Compound, Space group, Method, Formation energy from the elements [eV per atom]
Sr2PtCuP2, P-6m2, r²SCAN, -1.10
CsZnUS3, Cmcm, r2SCAN+rVV10, -1.49
Ti2MnSi2, Immm, r²SCAN, -0.67
triclinic thallium mercury indium bromide TlHg₂InBr₈, No. 2, r2SCAN+rVV10, -0.73
cubic Mg-W-Al compound Mg₃W₂Al₁₈, No. 227, r²SCAN, -0.11
monoclinic VNaSe₂F₂, No. 4, r²SCAN, -1.84
τ1-Al₃Fe₃Si₂, -, r²SCAN, -0.18
tetragonal Zr-Pd-In compound ZrPd₁₄In, No. 123, r²SCAN, -0.35
monoclinic Ti-Nb-V compound TiNb₃V, No. 11, r²SCAN, 0.03
Ti4Ru3Ga, P4/mmm, r²SCAN, -0.71
orthorhombic PtK₃HS₂O₆Cl₂, No. 36, r²SCAN, -1.62
tetragonal AuLi₂PS₄, No. 82, r²SCAN, -0.72
Ta2Rh2Au, P4/mbm, r²SCAN, -0.36
orthorhombic indium, No. 64, r²SCAN, -0.02
La3HfN4, Pmn21, r²SCAN, -1.58
triclinic C₃₀H₃₈N₄O₆S₂, No. 2, r2SCAN+rVV10, -0.23
monoclinic potassium cerium uranium sulfide K₂CeUS₄, No. 10, r2SCAN+rVV10, -1.96
monoclinic CuV₂P₄O₁₄, No. 14, r2SCAN+U, -2.38
orthorhombic NaInTe₂O₆, No. 61, r²SCAN, -1.46
La2FeZnC, P4/mmm, r²SCAN, -0.21
triclinic chromium oxide Cr₆O₁₁, No. 2, r2SCAN+U, -2.15
tetragonal magnesium zinc manganese oxide Mg₁₄ZnMnO₁₆, No. 123, r2SCAN+U, -2.88
tetragonal CrPdGeO₆, No. 102, r²SCAN, -1.46
orthorhombic silver selenide Ag₃Se₂, No. 43, r²SCAN, -0.05
IrAl5, I4/mcm, r²SCAN, -0.49
ScHfCu, P4/nmm, r²SCAN, -0.13
CoIr3, Pm-3m, r²SCAN, 0.04
cubic silver palladium sulfide AgPd₂S₄, No. 227, r²SCAN, -0.25
Y6ScAl2, C2/m, r²SCAN, -0.17
tetragonal strontium rhodium zinc silicide SrRhZnSi₂, No. 119, r²SCAN, -0.57
monoclinic sodium barium tantalum sulfide NaBaTaS₄, No. 14, r2SCAN+rVV10, -1.65
CePt2Al2, P4/nmm, r²SCAN, -1.17